DFT results

GGA-PBEsol predicts that monoclinic Zr2ON2 (#15) has a net magnetization of 0.00 μB/atom. r2SCAN+U predicts that the (0001) surface of TlNi2GeVO7 (R-3) has an IP of 5.73 eV. the study of doping limits (r2SCAN+rVV10, against HSE06's band edges) gives rhombohedral ordered RuTe1.625S0.375 (#146) a p-type doping limit above the VBM of 0.00 eV and an n-type doping limit (E_CBM − E_F) of -0.95 eV. HSE06+D3 predicts that AlTe (P-6m2) has a calculated VBM–CBM gap of 1.22 eV. r²SCAN predicts that orthorhombic Gd3SiO5N (#36) has a formation energy from the elements of -3.26 eV per atom. HSE06 (on a learned potential's structures, which DFT didn't relax again where its forces were small, with any size correction from that potential's own relaxations, and in HSE06's lattice) predicts that monoclinic La2SiO5 (ion: Cu, by: interstitial, directions: 1) has a HSE06 migration barrier of interstitial Cu along the lowest-energy path of 0.76 eV. r²SCAN gives monoclinic Sc7Ni3Zn2 (#12) a V/N of 17.9 A^3/atom. r2SCAN+rVV10 gives Li5InTe3 (P-3m1) a V/N of 24.9 A^3/atom. r²SCAN predicts that Na3AuAl4Si8O24 (P2) has a V/N of 10.2 A^3/atom. r²SCAN gives orthorhombic Ca2CrTc2O12 (#60) a bulk modulus B of 11 GPa. r²SCAN predicts that monoclinic TlLuW2O8 (#15) has a net magnetization of 0.00 μB/atom. r²SCAN gives rhombohedral LiScRh4Ga2 (#166) a V/N of 13.8 A^3/atom. r2SCAN+rVV10 predicts that the (100) surface of PbGaF7 (P21) (atoms: as cut) has a semilocal IP of 9.55 eV and an E_vac − E_CBM (semilocal DFT) of 7.37 eV. r²SCAN predicts that monoclinic CaScAlSiO6 (#14) has a bulk modulus B of 117 GPa. r2SCAN+rVV10 predicts that rhombohedral KYNb6Cl18 (#146) has a G of 19 GPa and an elastic modulus (E) of 46 GPa. r²SCAN predicts that orthorhombic SiC (#58) has a crystallographic density D_x of 3.18 g/cm^3, a ΔE vs. competing phases of 41 meV atom⁻¹ and a cohesive energy E_c of 6.40 eV per atom. When SiC (moissanite (hexagonal), P63mc) is measured, the density is 3.2 g/cm³. When SiC (phase not stated) is measured, the cohesive energy is 1227 kJ/mol (0 K).